Computed values

Calculations on a sheet of WMo2S4TeSe (-1.5% biaxial strain in its plane) with DFT (PBEsol) (remark: doubtful) yield an ionisation energy of 5.1 eV.

With HSE06@PBE, we obtain for a 2D sheet of Ba5SnO6 (in the unit cell of Pb5SnO6) (remark: doubtful) an ionisation energy of 2.3 eV.

Calculations on a 2D sheet of Sb6STe8 (ε_biax = +0.8% in plane) with AM05 yield an ionisation energy of 5.0 eV.

Calculations on a 2D sheet of arsenic triiodide (ε_biax = +0.5% in plane) with PBE+D3(BJ) yield an ionisation energy of 6.2 eV.

Calculations on a sheet of BiInSe3 (-0.8% biaxial strain in its plane) with PBE+SOC (remark: doubtful) yield an ionisation energy of 6.1 eV.

Calculations on a sheet of BiInSb2Te6 (+1.2% biaxial strain in its plane) with DFT (PBEsol) (remark: doubtful) yield an ionisation energy of 5.1 eV.

Calculations on a 2D sheet of SnPtS4 with DFT-LDA yield an ionisation energy of 6.2 eV.

With DFT-LDA, we obtain for a sheet of NiBr2 an ionisation energy of 5.7 eV.

Calculations on a 2D sheet of gallium telluride with r²SCAN+rVV10 yield an ionisation energy of 5.5 eV.

With DFT-LDA, we obtain for a 2D sheet of BiInTe3 (remark: doubtful) an ionisation energy of 4.8 eV.

With HSE03, we obtain for a sheet of BiInS3 an ionisation energy of 6.4 eV.

With TPSS, we obtain for a sheet of WMoS4 (+3% uniaxial strain in its plane, at right angles to a shortest lattice vector, other dimensions held) an ionisation energy of 5.8 eV.